{"formula": "SrCa2Zn9 intermetallic", "sg": "R-3m", "xc": "DFT-LDA", "density of states within about 0.4 eV of the Fermi energy [states/eV per atom]": 0.388}
{"formula": "ZrNi2Cu", "sg": "I4/mmm", "case": "neutral Zr vacancy, 32-atom cell", "xc": "HISS", "density of states within about 0.4 eV of the Fermi energy [states/eV per atom]": 0.319}